Calculated properties

According to HSE06 hybrid DFT, a neutral Si antisite on the Ni site in rhodium nickel silicide Rh4NiSi2 in R-3m (supercell size: 28 atoms) has a density of states within about 0.4 eV of the Fermi level of 0.416 states/eV per atom.

At the r2SCAN+SOC level, Ta replacing Nb in intermetallic Nb2Pd9Bi in P4/mmm (1 in every 4 substituted) shows a density of states within about 0.4 eV of the Fermi level of 0.624 states/eV per atom.